crystal; symmetry; case; method; theoretical minimum direct band gap [eV]
ordered Hf₀.₅Ti₀.₅O₂; C2/m, No. 12; (100) face, 18.1 Å thin film; WC; 3.422